Computed values

WC gives C2 Mo1 Ti1 in P4/mmm (at the lattice parameters of TiZrC2) a density of states N(E) averaged over approximately E_F ± 0.2 eV of 0.491 states/eV per atom and a ⟨v_F⟩ of 5.412 10⁵ m/s. revPBE gives B2 Co1 Fe2 Ni1 in Fmm2 ((001) biaxial strain, ε = +0.75%) a density of states N(E) averaged over approximately E_F ± 0.2 eV of 0.911 states/eV per atom, a DOS spin polarization near E_F of -35.39 % and a maximum spin magnetic moment on a single atom of 1.838 μB. r2SCAN meta-GGA predicts that Ba3 Se6 W1 in Fm-3m (remark: doubtful) has a density of states N(E) averaged over approximately E_F ± 0.2 eV of 0.302 states/eV per atom. DFT-LDA predicts that L12 TaCo3 in Pm-3m has a density of states N(E) averaged over approximately E_F ± 0.2 eV of 0.981 states/eV per atom and a ⟨v_F⟩ of 2.667 10⁵ m/s.